Computed values

Rh2Nb3Ta3 (R32, no. 155)
functional: DFT-r2SCAN
ε_1 at 633 nm: -4.8
dielectric loss factor ε″ at 633 nm wavelength: 37